## Pd19Tl5 (Pmm2)
DFT-r2SCAN results
total magnetic moment per atom: 0.00 μB per atom

## Hf5In3 (P63/mcm)
DFT-r2SCAN results
total magnetic moment per atom: 0.00 μB per atom

## AgNbMoS4 (Cmcm)
r2SCAN+rVV10 results
total magnetic moment per atom: 0.00 μB per atom

## Pb2Ge(SeO3)4 (P21/c)
DFT-r2SCAN results
total magnetic moment per atom: 0.00 μB per atom

## TiTa2Ru8Al7 (Cmmm)
DFT-r2SCAN results
total magnetic moment per atom: 0.00 μB per atom

## AgNpO4 (P21/c)
DFT-r2SCAN results
total magnetic moment per atom: 0.00 μB per atom

## Ca6CrRuN6 (R3)
DFT-r2SCAN results
remark: the magnetic order is undecided
total magnetic moment per atom: 0.00 μB per atom

## SrTi3Sb4 (Fmmm)
DFT-r2SCAN results
total magnetic moment per atom: 0.00 μB per atom

## Mg2Pt13Ag5 (C2/m)
DFT-r2SCAN results
total magnetic moment per atom: 0.00 μB per atom

## KSc(CO3)2 (R-3)
DFT-r2SCAN results
total magnetic moment per atom: 0.00 μB per atom

## Ba2PtAu2 (Cmcm)
DFT-r2SCAN results
total magnetic moment per atom: 0.00 μB per atom

## Ba9Pd6N2 (R-3)
DFT-r2SCAN results
total magnetic moment per atom: 0.00 μB per atom

## CdBe4Te5 (I-4)
r2SCAN+rVV10 results
total magnetic moment per atom: 0.00 μB per atom

## LaMgNTe (R3m)
HSE06+D3 results
total magnetic moment per atom: 0.00 μB per atom

## Sr8CuNiFe2Ge4O24 (P4mm)
DFT-r2SCAN results
remark: the magnetic order is undecided
total magnetic moment per atom: 0.00 μB per atom

## Cu5Ga5O10N2 (P2/m)
r2SCAN+U+rVV10 results
total magnetic moment per atom: 0.00 μB per atom

## Td-WTe2
r2SCAN+rVV10 results
total magnetic moment per atom: 0.00 μB per atom

## Li2Ba2AgAsTe2 (P-3m1)
r2SCAN+rVV10 results
total magnetic moment per atom: 0.00 μB per atom

## V5S9 (P-1)
DFT-r2SCAN results
remark: the magnetic order is undecided
total magnetic moment per atom: 0.50 μB per atom

## KNiAlH6 (Imma)
DFT-r2SCAN results
total magnetic moment per atom: 0.00 μB per atom

## YHf2ZrN5 (Cmcm)
DFT-r2SCAN results
total magnetic moment per atom: 0.00 μB per atom

## Ca2N (R-3m)
r2SCAN+rVV10 results
total magnetic moment per atom: 0.00 μB per atom

## Ba2In2O5 (Ama2)
r2SCAN+U results
total magnetic moment per atom: 0.00 μB per atom

## BeGaAsTe (P2221)
r2SCAN+rVV10 results
total magnetic moment per atom: 0.00 μB per atom

## Y2Ru3Ga (R-3m)
DFT-r2SCAN results
remark: the magnetic order is undecided
total magnetic moment per atom: 0.33 μB per atom

## NaSn2Sb2 (C2/m)
r2SCAN+rVV10 results
total magnetic moment per atom: 0.00 μB per atom

## Ba8Hf6O19 (P4/mmm)
DFT-r2SCAN results
total magnetic moment per atom: 0.00 μB per atom

## Zn2Sn2As3N (C2)
DFT-r2SCAN results
total magnetic moment per atom: 0.00 μB per atom

## Ca6La5AuGa18O6S36 (P1)
DFT-HSE06 results
total magnetic moment per atom: 0.00 μB per atom

## Li3CuGa4Si8O24 (P1)
DFT-r2SCAN results
total magnetic moment per atom: 0.00 μB per atom

## Hf24Ti7OsO64 (Cm)
DFT-r2SCAN results
remark: the magnetic order is undecided
total magnetic moment per atom: 0.02 μB per atom

## Mg3(SO4)2(SeO4) (I41/amd)
HSEsol results
total magnetic moment per atom: 0.00 μB per atom